formula & theory & remark & Schottky barrier height for electrons [eV] & Schottky barrier height for holes [eV] \\
\hline
NiSi$_{2}$(111)/BAs(111)B interface, coincidence cell 2 & r2SCAN+rVV10 with HSE06 band edges & this method failed a lab check: a barrier's change between two metals on one substrate & 1.13 & 0.620 \\
Ti(10$\bar{1}$1)/BaO(100) interface & r2SCAN+rVV10 with HSE06 band edges & this method failed a lab check: a barrier's change between two metals on one substrate & 0.142 & 3.08 \\
VRh$_{3}$(100)/BaTe$_{2}$(101) interface & r2SCAN+rVV10 with HSE06 band edges & this method failed a lab check: a barrier's change between two metals on one substrate & 1.15 & -0.0730 \\
TaSi$_{2}$(10$\bar{1}$0)/CaO(100) interface, coincidence cell 2 & r2SCAN+rVV10 with HSE06 band edges & this method failed a lab check: a barrier's change between two metals on one substrate & 1.75 & 3.57 \\